{"formula": "H at the Σ = 5 (310)[001] symmetric tilt grain boundary in bcc Mo", "case": "interstitial, 3.19 solute atoms per nm²", "xc": "LAK + Landauer transport", "remark": "the same calculation in r2SCAN missed its lab check on pure metals' clean boundaries", "solute contribution to the specific grain boundary resistance [fΩ m²]": 0.053, "specific resistance (resistance × area) [fΩ m²]": 0.756, "mean electron reflectance [%]": 47.3, "Landauer G/A [×10¹⁵ S/m²]": 0.6249}
{"formula": "interstitial F at the Σ9(221)[1-10] STGB in CsCl-type NiAl", "case": "4.06 solute atoms per nm²", "xc": "r2SCAN + Landauer transport", "remark": "this method missed its lab check on pure metals' clean boundaries; a lower structure may exist; may not be converged", "solute contribution to the specific grain boundary resistance [fΩ m²]": 0.51, "specific resistance (resistance × area) [fΩ m²]": 1.62, "mean electron reflectance [%]": 63.2, "Landauer G/A [×10¹⁵ S/m²]": 0.3900}
{"formula": "substitutional S on the Ru site at the Σ7(321)[-111] symmetric tilt grain boundary in CsCl-type RuAl", "case": "3.0 solute atoms per nm²", "xc": "LAK + Landauer transport", "remark": "the same calculation in r2SCAN missed its lab check on pure metals' clean boundaries; may not be converged", "solute contribution to the specific grain boundary resistance [fΩ m²]": 0.64, "specific resistance (resistance × area) [fΩ m²]": 1.82, "mean electron reflectance [%]": 71.3, "Landauer G/A [×10¹⁵ S/m²]": 0.3910}
{"formula": "Al-doped Σ5 (001) twist grain boundary of fcc Cu", "case": "substituting for Cu, 3.13 solute atoms per nm²", "xc": "r2SCAN + Landauer transport", "remark": "this method missed its lab check on pure metals' clean boundaries; may not be converged", "solute contribution to the specific grain boundary resistance [fΩ m²]": 0.040, "specific resistance (resistance × area) [fΩ m²]": 0.198, "mean electron reflectance [%]": 18.0, "Landauer G/A [×10¹⁵ S/m²]": 0.9081}
{"formula": "Ti at the Σ9 (221)[1-10] symmetric tilt boundary in face-centred cubic Rh", "case": "substituting for Rh, 2.31 solute atoms per nm²", "xc": "r2SCAN + Landauer transport", "remark": "this method missed its lab check on pure metals' clean boundaries; may not be converged", "solute contribution to the specific grain boundary resistance [fΩ m²]": 0.118, "specific resistance (resistance × area) [fΩ m²]": 0.523, "mean electron reflectance [%]": 54.1, "Landauer G/A [×10¹⁵ S/m²]": 1.035}
{"formula": "tungsten at the Σ5 [001](310) symmetrical tilt grain boundary in fcc iridium", "case": "substituting for Ir, 4.28 solute atoms per nm²", "xc": "PBEsol + spin-orbit coupling + Landauer transport", "remark": "the same calculation in r2SCAN missed its lab check on pure metals' clean boundaries; may not be converged", "solute contribution to the specific grain boundary resistance [fΩ m²]": 0.187, "specific resistance (resistance × area) [fΩ m²]": 1.01, "mean electron reflectance [%]": 66.4, "Landauer G/A [×10¹⁵ S/m²]": 0.6553}
{"formula": "Mn substituting for Al at the (101)[010] symmetric tilt grain boundary in θ-CuAl2", "case": "4.34 solute atoms per nm²", "xc": "PBEsol + Landauer transport", "remark": "the same calculation in r2SCAN missed its lab check on pure metals' clean boundaries; a lower structure of the clean boundary exists; what a magnetic solute adds depends strongly on the functional; may not be converged", "solute contribution to the specific grain boundary resistance [fΩ m²]": 0.312, "specific resistance (resistance × area) [fΩ m²]": 0.949, "mean electron reflectance [%]": 49.0, "Landauer G/A [×10¹⁵ S/m²]": 0.5162}
{"formula": "Si at the Σ3 (112) symmetric tilt boundary with a [1-10] tilt axis in fcc aluminum", "case": "substituting for Al, 5.12 solute atoms per nm²", "xc": "r2SCAN + Landauer transport", "remark": "this method missed its lab check on pure metals' clean boundaries; the solute changed the boundary's structure; may not be converged", "solute contribution to the specific grain boundary resistance [fΩ m²]": -0.004, "specific resistance (resistance × area) [fΩ m²]": 0.335, "mean electron reflectance [%]": 32.2, "Landauer G/A [×10¹⁵ S/m²]": 0.9609}
{"formula": "Mn at a (11-21)[1-100] STGB in hcp Ru", "case": "substituting for Ru, 4.77 solute atoms per nm²", "xc": "PBEsol + Landauer transport", "remark": "the same calculation in r2SCAN missed its lab check on pure metals' clean boundaries; the functionals differ widely on the added resistance; what a magnetic solute adds depends strongly on the functional; may not be converged", "solute contribution to the specific grain boundary resistance [fΩ m²]": 0.080, "specific resistance (resistance × area) [fΩ m²]": 0.478, "mean electron reflectance [%]": 42.8, "Landauer G/A [×10¹⁵ S/m²]": 0.8952}
{"formula": "interstitial B at the Σ11 (113)[1-10] symmetric tilt grain boundary in fluorite CoSi2", "case": "1.07 solute atoms per nm²", "xc": "LAK + Landauer transport", "remark": "the same calculation in r2SCAN missed its lab check on pure metals' clean boundaries; may not be converged", "solute contribution to the specific grain boundary resistance [fΩ m²]": 0.45, "specific resistance (resistance × area) [fΩ m²]": 2.51, "mean electron reflectance [%]": 66.6, "Landauer G/A [×10¹⁵ S/m²]": 0.2650}
{"formula": "interstitial O at the asymmetric 104° grain boundary (2 -3 5)/(-1 0 -1) in MnP-type NiSi", "case": "site ranked 111 of 156 from the most stable by a learned potential, 0.79 solute atoms per nm²", "xc": "LAK + Landauer transport", "remark": "the same calculation in r2SCAN missed its lab check on pure metals' clean boundaries; may depend on the cell's size; may not be converged", "solute contribution to the specific grain boundary resistance [fΩ m²]": 0.19, "specific resistance (resistance × area) [fΩ m²]": 2.20, "mean electron reflection probability for incidence from the (2 -3 5) grain [%]": 55.1, "mean electron reflection probability for incidence from the (-1 0 -1) grain [%]": 58.2, "Landauer G/A [×10¹⁵ S/m²]": 0.2579}
{"formula": "O at the asymmetric 35.4° grain boundary (1 -4 1)/(-11 -4 5) (Σ27) in L12 Al3Sc", "case": "lowest arrangement found, 1.88 solute atoms per nm²", "xc": "r2SCAN + Landauer transport", "remark": "this method missed its lab check on pure metals' clean boundaries", "solute contribution to the specific grain boundary resistance [fΩ m²]": 0.33, "specific resistance (resistance × area) [fΩ m²]": 2.10, "mean electron reflection probability for incidence from the (1 -4 1) grain [%]": 55.0, "mean electron reflection probability for incidence from the (-11 -4 5) grain [%]": 54.0, "Landauer G/A [×10¹⁵ S/m²]": 0.2598}
{"formula": "interstitial O at the (131) twin boundary in C54 TiSi2", "case": "1.37 solute atoms per nm², with a the shortest axis and c the longest", "xc": "PBEsol + Landauer transport", "remark": "the same calculation in r2SCAN missed its lab check on pure metals' clean boundaries; may not be converged", "solute contribution to the specific grain boundary resistance [fΩ m²]": -0.13, "specific resistance (resistance × area) [fΩ m²]": 1.79, "mean electron reflectance [%]": 52.7, "Landauer G/A [×10¹⁵ S/m²]": 0.2947}
{"formula": "Al substituting for Rh at the asymmetric 52.2° grain boundary (3 -4 0)/(2 -11 10) (Σ75) in CsCl-type RhAl", "case": "lowest arrangement found, 3.01 antisite atoms per nm²", "xc": "PBEsol + Landauer transport", "remark": "the same calculation in r2SCAN missed its lab check on pure metals' clean boundaries; includes any change in the boundary's own structure; may not be converged", "solute contribution to the specific grain boundary resistance [fΩ m²]": -0.61}